Task: estimate the r2SCAN result for Ga substituting for Sn in tetragonal rutile tin dioxide (charge +1).
Answer: shortest Ga–O interatomic distance 1.87 angstrom, Ga–O stretching force constant for the nearest O atom 10.9 eV/Å², distance between Ga and its 2nd closest neighboring O atom 1.88 angstrom, Ga–O stretching force constant for the 2nd nearest O atom 10.3 eV/Å², d(Ga–O) for the 3rd nearest O atom 1.99 angstrom and spring constant for stretching between gallium and the 3rd closest oxygen atom 6.1 eV/Å²